Computed values

At the DD-PBE0 on HSE06 geometries level, the Ti–H complex (Ti_{Hf}–H_{i}) in polar orthorhombic HfO2 (Pca21) (charge state +2, total spin 1/2, approximate point group C1) (remark: the electron may be partly the host's own) shows a net spin on all the H atoms of 0.00 electrons, a net spin on all the Hf atoms of -0.02 electrons, a net spin on all the O atoms of 1.06 electrons and a net spin on all the Ti atoms of -0.04 electrons.